[HSE06 on r2SCAN geometries] hexagonal SiC (P63mc), beryllium replacing silicon at the carbon-core 90° Shockley partial basal dislocation, 4H polytype, Burgers vector 1/3⟨1-100⟩, line along ⟨11-20⟩, glide plane (0001), core structure: glide set, with the double-period reconstruction, one defect per 12.3 Å of line (remark: the same calculation in r2SCAN missed its lab check in Si): binding energy to the dislocation (positive if they attract, Fermi level 0.49 eV above the valence band) = 1.77 eV, binding energy to the dislocation (positive if they attract, Fermi level 2.91 eV above the valence band) = 0.16 eV
[r²SCAN] cubic Si (Fd-3m), Ca_i at the Lomer dislocation, Burgers vector 1/2⟨110⟩, line along ⟨110⟩, glide plane (001), core structure: 5/7 ring, one defect per 15.4 Å of line (remark: this method missed its lab check; the crystal between the cell's cores is strongly sheared): binding energy to the dislocation (positive if they attract, Fermi level 0.21 eV above the valence band) = 2.53 eV, binding energy to the dislocation (positive if they attract, Fermi level 0.54 eV above the valence band) = 2.71 eV